Formula; Symmetry; System; Method; Result
Cd₂ZnSe₃; #44; -; r2SCAN+rVV10; V/N 26.2 Å³/atom
W₃N(10-11) surface; #167; -; DFT-r2SCAN; surface energy σ 2.88 J/m²
AlVO₄ (aluminum orthovanadate); #148; -; r2SCAN+rVV10; V/N 11.7 Å³/atom
ScHfCo₄; #216; -; DFT-r2SCAN; calculated band gap 0.00 eV
CuAu₂O₄; #88; temperature: 300; Boltzmann equation in PET-MAD, on a structure that the potential relaxed and DFT didn't; "Tr(κL)/3 at room temperature (BTE, ML interatomic potential) 20.28 W m-1 K-1; κL along the highest-κL direction (BTE, MLIP, 300 K) 20.97 W m-1 K-1; smallest principal value of the MLIP-based BTE lattice thermal conductivity tensor at room temperature 18.89 W m-1 K-1; ratio of κL along the most conductive direction to that along the least conductive at room temperature (Boltzmann transport, ML interatomic potential) 1.11; κL,avg (300 K, isotopically pure, BTE, MLIP) 20.49 W m-1 K-1; mean relative phonon linewidth at room temperature (BTE, machine-learning potential) 0.68 %"
ZrSnTe₃; #70; temperature: 600, bands: hse06, carriers: holes, doping: 19; phonons at Γ and the response to a field (r2SCAN); "zero-frequency dielectric constant ε(0) given to AMSET 32.8; effective polar phonon frequency in energy units 17 meV"
V2Mo3O14; Pc; -; r2SCAN+U, of the electrons alone, at long wavelengths; "real part of the refractive index 2.326; linear birefringence 0.534"
Ag2B4O7; Fdd2; -; DFT-HSE06; V/N 10.8 Å³/atom
AgBiTi₂O₆; #146; -; DFT-HSE06; magnetization M 0.00 Bohr magnetons per atom
GdRuZnB₆; #55; -; DFT-HSE06; calculated band gap 0.86 eV
KAuO₂ (potassium aurate); #47; -; DFT-r2SCAN; "shear modulus 25 GPa; modulus of elasticity in tension 66 GPa"
PrCr2Si2C; P4/mmm; -; DFT-r2SCAN; "calculated density 5.89 g/cm³; decomposition energy (negative if stable) 32 meV per atom; total DOS at the Fermi energy 0.42 per eV per atom"
Ge₄O₃Se₅; #3; -; DFT-r2SCAN; bulk modulus B 25 GPa
Y₃Se₄; #12; -; r2SCAN+rVV10; "shear modulus 35 GPa; modulus of elasticity in tension 86 GPa"
HgSe₂; #152; temperature: 600, bands: hse06, carriers: electrons, doping: 19; strained cells' levels (r2SCAN, without spin-orbit coupling); deformation potential constant E1 for electrons 1.0 eV
Ca₃Au₄; #148; -; DFT-r2SCAN; V/N 23.2 Å³/atom
Fe2Ge3; P-4c2; -; DFT-r2SCAN; "maximum local moment m_max 1.87 μ_B; magnetization 0.00 T; energy of the lowest non-ferromagnetic order relative to the ferromagnetic state -257.6 meV per magnetic atom"
Hf₃Nb₃Sb₂; #155; -; r2SCAN+rVV10; E_form -0.32 eV/atom
Mg₄P₆N₁₂S(100) surface; #217; -; DFT-r2SCAN; surface energy σ 2.08 J/m²
CaLa₂CeN₄; #12; -; DFT-HSE06; calculated lowest direct bandgap 1.69 eV
Sc₄As₂Se₃; #12; no spin; DFT-r2SCAN; E_form -1.73 eV/atom
chalcopyrite magnesium silicon phosphide(103) surface; #122; -; r2SCAN+rVV10; surface energy σ 1.14 J/m²
half-Heusler TaCoSn; -; -; DFT-HSE06; calculated lowest direct bandgap 1.98 eV
ZrSnO₃(0001) surface; #148; -; DFT-r2SCAN; surface energy σ 0.03 J/m²
CaCd2; P63/mmc; -; DFT-r2SCAN; bulk modulus B 47 GPa
MgCdSi2As4; I-4; -; r2SCAN, quasi-harmonic to first order; coefficient of linear thermal expansion parallel to c at room temperature from DFT with the r2SCAN functional -1.1 ppm/°C
PbGe₅O₁₂; #3; -; DFT-HSE06; calculated band gap 2.54 eV
HfMnB4; Cmmm; -; DFT-r2SCAN; bulk modulus B 237 GPa
LiSrN; P42/mmc; temperature: 300; Boltzmann equation in PET-MAD, on a structure that the potential relaxed and DFT didn't; "MLIP-BTE fraction of phonon thermal conductivity arising from intermode tunneling at room temperature 3.00 %; 4ph share of the total scattering rate of heat-carrying phonons at room temperature (phonon BTE with an ML potential) 7.0 %; mean free path above which phonons carry half of the heat at room temperature (Boltzmann transport, machine-learned potential) 31.2 nm; BTE-calculated a-axis lattice thermal conductivity κL at room temperature using a machine learning potential (MLP) 13.08 W m-1 K-1; lattice thermal conductivity κb at room temperature from BTE calculations with an ML potential 13.08 W m-1 K-1; c-axis κ_lat at room temperature from Boltzmann transport with a machine-learned force field 7.82 W m-1 K-1"
La2NiH6; I4/mmm; -; DFT-HSE06; magnetization M 0.00 Bohr magnetons per atom
MgIn2S4; Fd-3m; -; DFT-HSE06; E_form -0.95 eV/atom
Ca3Sc2S5; R-3m; -; r2SCAN+rVV10; "lowest Drude plasma frequency in any crystal direction 1.48 eV; maximum directional plasma frequency ωp,max 4.11 eV; plasma frequency for light polarized along a 4.11 eV; plasma frequency along the b axis 4.11 eV; ωp (E ∥ c) 1.48 eV; rms Fermi velocity 5.36 10⁵ m/s"